DFT results

r²SCAN+rVV10 predicts that LuTa7O19 (space group P-6c2) has a theoretical density of 8.82 g/cm³, a ΔE vs. competing phases of 9 meV/atom and a cohesive energy Ec of 7.56 eV per atom.

AMSET without the carriers' screening of phonons (r²SCAN's bands fitted to HSE06's, with spin-orbit coupling) predicts that Li2SiS3 (space group Cmc21) has a μe (AMSET, 600 K) of 12 cm²/Vs, a maximum n-type power factor at 600 K (AMSET) of 6.7 μW/(cm K²), a Seebeck coefficient calculated with AMSET at 600 K and an electron concentration of 10¹⁹ cm⁻³ of -414 uV/K, a zT_max (n-type, 600 K, assumed κ_lat) of 0.34, an AMSET electron mobility along the second-best axis at 600 K of 11 cm²/Vs and a polar optical phonon scattering rate of electrons in the pure crystal at 600 K of 187.9 per ps.

PBEsol gives ScPdZn (space group Cmcm) a phonon contribution to the resistivity at T = 300 K along the best-conducting axis of 11.88 μΩ cm, a maximum-to-minimum directional resistivity ratio of 1.95, a phonon-limited electrical resistivity at 77 K from the Ziman formula of 2.83 μΩ cm, a temperature coefficient of the phonon-limited resistivity at 300 K of 0.359 % per K, an electron momentum relaxation time at 300 K (Drude model) of 12.7 fs and a Drude plasma frequency ωp from PBEsol of 4.72 eV.

HSE06 predicts that Ba5Bi3F (space group Pnma) has a calculated band gap Eg of 1.3 eV.

optB86b-vdW predicts that TaGa2 (space group Cmmm) has a formation enthalpy of -0.1 eV per atom.

r²SCANh gives silver bismuth tungstate (AgBiW2O8) (space group C2/m) a net magnetization of 0.0 μB per atom.

r²SCAN predicts that LaRhSe3 (space group Pnma) has a formation enthalpy of -1.4 eV per atom.

r²SCAN predicts that BeZnGe2As4 (space group I-4) has a theoretical density of 5.10 g/cm³, a ΔE vs. competing phases of 9 meV/atom and a cohesive energy Ec of 3.29 eV per atom.